DFT results

## famatinite Ga3InAs4, 6 GPa
CHGNet 0.3.0 (machine-learned potential) results
remark: without LO-TO splitting
highest Γ-point phonon frequency: 225 cm^-1

## BSeF (Amm2)
r²SCAN+D3(BJ) results
remark: without LO-TO splitting
highest Γ-point phonon frequency: 1339 cm^-1

## InCu2Rh (P4/mmm), +2.4% strain along the [001] axis, no transverse cell relaxation
SevenNet-l3i5 (machine-learned potential) results
remark: without LO-TO splitting
highest Γ-point phonon frequency: 189 cm^-1

## CuAgHf4 (P4/mmm)
HSE06 hybrid DFT results
remark: without LO-TO splitting
highest Γ-point phonon frequency: 162 cm^-1

## CdI2-type tin diselenide
r²SCAN+D3(BJ) results
remark: without LO-TO splitting
highest Γ-point phonon frequency: 251 cm^-1

## NbPtAl2 (P4/mmm)
HISS results
remark: without LO-TO splitting
highest Γ-point phonon frequency: 351 cm^-1

## CGe8Si3 (P3m1)
DFT (PBEsol) results
remark: without LO-TO splitting
highest Γ-point phonon frequency: 615 cm^-1

## Ni5Mo (P-62m)
DFT (PBEsol) results
remark: without LO-TO splitting
highest Γ-point phonon frequency: 299 cm^-1